Computed values

The initial uptake of (2,4-dimethylpentadienyl)(ethylcyclopentadienyl)ruthenium after the inhibitor (dimethylamino)trimethylsilane (100 Pa; a full layer wherever it stays) on bare Ru(0001) vs. a-SiO$_{2}$ (4.1 OH/nm²) (p$_{precursor}$ = 10 Pa) was studied in transition-state theory on r2SCAN+rVV10 (no better than guessing on published processes) (remark: this method missed its lab check on sticking probabilities; first steps on ideal surfaces, not a film's selectivity; one patch of a glass that a learned potential made; the slab has a lower form; this approach missed its lab check on selectivity; uptake on Ru(0001) may be too high; uptake on SiO2 is rough), where its log10 of the uptake rate on Ru(0001) over that on SiO2 (150 °C) equals 23.6 and its log10 of the uptake rate on Ru(0001) over that on SiO2 (250 °C) equals 19.2.